When the (11$\bar{2}$0) surface plane of MgZnO$_{2}$ (magnesium zinc oxide) in P3m1, trigonal (4.9 Å slab) is calculated with BLYP (remark: doubtful: it includes the strain energy of another functional's geometry), the surface energy σ is 1.07 J/m². We ran PET-OMat-S+D3(BJ) (machine-learned potential) on a 2D sheet of Sb$_{2}$Se$_{3}$ (antimony selenide) in Pnma, orthorhombic (1 monolayer) and found that its ΔH$_{f}$ is -0.14 eV/atom. When the (001) surface plane of FeAsS (iron arsenic sulfide) in P2$_{1}$/c, monoclinic (5.2 Å slab) is calculated with PW91 (remark: doubtful), the CBM depth below vacuum is 4.64 eV. When the (001) surface plane of Pd (palladium) (5.8 Å slab) is calculated with r2SCAN+SOC, the DOS near E$_{F}$ (about ±0.2 eV) is 2.037 states/eV per atom. We ran DFT-r2SCAN on a neutral missing W atom in WN (tungsten mononitride) in P6$_{3}$mc, hexagonal (supercell size: 36 atoms) and found that its DOS near E$_{F}$ (about ±0.4 eV) is 0.560 states/eV per atom. We ran DFT-r2SCAN on a neutral missing Nb atom in Li$_{2}$TaNbO$_{6}$ (lithium tantalum niobium oxide) in R3, rhombohedral (supercell size: 40 atoms) and found that its net spin magnetisation per cell is 5 Bohr magnetons and its max. atomic spin moment m$_{s}$ is 0.875 Bohr magnetons. When As on the S site in Ga$_{2}$In$_{2}$SSe$_{3}$ in P3m1, trigonal (substituted fraction x = 1/4) is calculated with PBE+D3(BJ) (remark: doubtful: the moment doesn't fit the electron count, so bands are partly filled on this k-mesh), the net spin magnetisation per cell is 0.555 Bohr magnetons and the max. atomic spin moment m$_{s}$ is 0.056 Bohr magnetons. We ran MACE-MPA-0 (machine-learned potential) on Cl on the S site in orthorhombic iron disulfide (substituted fraction x = 1/16) and found that its energy of substitution is 0.75 eV. We ran PBE0@PBE on the (110) surface plane of sphalerite (zinc sulfide) (13.3 Å slab) and found that its calculated minimum vertical band gap is 4.293 eV. Experiment gives bulk ZnS (sphalerite, F-43m) a band gap of 3.6 eV. When neutral interstitial O in trigonal tellurium in P3$_{1}$21, trigonal (27-atom supercell, elemental reference states) is calculated with LAK (remark: doubtful: it includes the strain energy of another functional's geometry), the formation energy is -0.48 eV. When In8Al4P10SbAs in Cm is calculated with HSE06@PBE, the calculated bandgap energy is 1.42 eV. When the Zn$_{2}$Cd$_{2}$S$_{3}$Te (11$\bar{2}$0) surface in P3m1, trigonal (10.1 Å slab) is calculated with PBEsol+D3, the CBM depth below vacuum is 4.00 eV. We ran DFT-r2SCAN on the (11$\bar{2}$0) surface plane of MgHgSe$_{2}$ (magnesium mercury selenide) in R3m, rhombohedral (10.7 Å slab) and found that its ionization energy is 5.93 eV. When a neutral S-on-Se antisite defect in Zn$_{2}$SSe in P$\bar{4}$m2, tetragonal (32-atom supercell, elemental reference states) is calculated with DFT-PBEsol, the formation energy is -0.31 eV. When the (010) surface of TiW in Cmmm (9.1 Å film) is calculated with optB88-vdW, the calculated bandgap energy is 0.00 eV. We ran HSE06@PBE on a 2D sheet of HAlO$_{2}$ and found that its ionization energy is 7.04 eV.